First-principles data

hybrid DFT (HSE06) run on interstitial hydrogen near the interface between amorphous Y2O3 and the underlying amorphous SiO2, host a-Y2O3, depth from interface 1: 3.7 Å, bonded neighbors: 1 O at q = +1, 3 Y at q = -1 (remark: one site in one model; the H stays a proton, with its electrons on the stack's own atoms; this method missed its lab check) finished: isotropic part of the 89Y hyperfine tensor at the atom with the largest spin, charge state 0 = -100.7 MHz